Computed values

formula; symmetry; method; average electron effective mass [mₑ]
monoclinic Ba2GeTe5; Cm, no. 8; r2SCAN+rVV10; 0.34
monoclinic V2LiCs3Cl9; C2/m, no. 12; r2SCAN+U+rVV10; 14.00